DFT results

With HISS, we obtain for a Hg atom occupying an Al lattice site (site 1 of 2) in monoclinic Al₄SrO₇ (#15) (1 in 16) a calculated largest gap near EF of 4.104 eV, a calculated energy separation between the highest filled and lowest empty states of 2.001 eV, a total magnetization of the cell of 1 μB and a maximum site-projected spin moment of 0.261 μB. In experiments on Al4SrO7 (C2/c), the optical gap is 5.11 eV (powder, doped with 15% Dy3+, combustion synthesis, UV absorption).
With r²SCAN, we obtain for Ti2V2C3N (R-3m) an a-axis lattice constant of 2.980 Å, a lattice parameter c of 29.12 Å, a D_calc of 5.509 g cm⁻³, an average nearest-neighbour interatomic distance of 2.099 Å and a smallest interatomic separation of 2.084 Å.
Calculations on hexagonal Ga₃Pd₂Gd (#191) with PBEsol+SOC yield a net magnetization of 1.16 μB/atom.
Calculations on a B atom occupying a C lattice site (site 2 of 4) in rhombohedral MoNb₄Ta₂C₇ (#166) (14.3% B) with LDA yield an electronic DOS in a window of about ±0.4 eV centered on the Fermi energy of 0.398 states/eV per atom.
Calculations on the (110) surface of Rh4Co (I4/m) (12.5 Å film) with PBEsol+DMFT yield a maximum PM-phase persistent d-shell moment of 1.250 μB, a largest equal-time local magnetic moment of any d shell of 1.830 μB and an effective mass enhancement of 1.863.
Calculations on rock-salt MgSe (Fm-3m) with r²SCAN+rVV10 yield a median of the energy distribution of optical transitions of 6.361 eV.
With r²SCAN, we obtain for the neutral Y vacancy (4-fold site) in tetragonal Al₂Y₃ (#127) (30-atom cell) an electronic DOS in a window of about ±0.4 eV centered on the Fermi energy of 1.029 states/eV per atom.
Calculations on a neutral Al vacancy (next to 3 Co and 3 Cu) in Hf2CoCu3Al2 (P3m1) (32-atom cell) with r²SCAN yield an electronic DOS in a window of about ±0.4 eV centered on the Fermi energy of 0.524 states/eV per atom.
With PBEsol, we obtain for a Cu atom occupying a Co lattice site in cubic HfCoF₆ (#225) (1 in 4) (remark: doubtful) a substitution energy E_sub of 0.41 eV.
Calculations on hexagonal GaN with PBEsol yield a median of the energy distribution of optical transitions of 7.479 eV.
Calculations on a P atom occupying an O lattice site in tetragonal VGdO₄ (#141) (1 in 24) with HSE06 yield a calculated energy separation between the highest filled and lowest empty states of 1.493 eV, a total magnetization of the cell of 43 μB and a maximum site-projected spin moment of 6.953 μB.
Calculations on monoclinic SnZnCs₂TeSe₃ (#8) with HSE06 yield a calculated band-gap energy of 2.38 eV.
With HSE06, we obtain for the (100) surface of CdHg4Se2Te3 (I-4m2) (4.5 Å film) a CBM depth below vacuum of 3.84 eV.
Calculations on CoBiAsO5 (P-1) with PBEsol yield a maximum site-projected spin moment of 2.507 μB.
Calculations on orthorhombic GaIr₂YCa (#44) with PBEsol yield a K0 of 118 GPa.
Calculations on cubic SnNiRh₂ (110) (#225) (6.5 Å film) with optPBE-vdW yield an electronic DOS in a window of about ±0.2 eV centered on the Fermi energy of 1.078 states/eV per atom, a spin polarization P close to the Fermi level of -48.52 % and a maximum site-projected spin moment of 0.763 μB.